compound; symmetry; theory; magnetic moment per atom [Bohr magnetons per atom]
CePO4; P21/c; r2SCAN+D4; 0.2
Ni₃S₄; Fd3̄m, no. 227; AM05; 0.0
orthorhombic PdTi martensite; -; AM05; 0.0
ilmenite TiFeO₃; -; rVV10; 0.8
Th3P4-type La₃S₄; -; HSEsol; 0.0
Mn5Si3O12; Ia-3d; AM05; 0.1
Ir₃La; R3̄m, no. 166; DFT (PBEsol); 0.0
bcc Mo; -; r2SCAN+D3; 0.0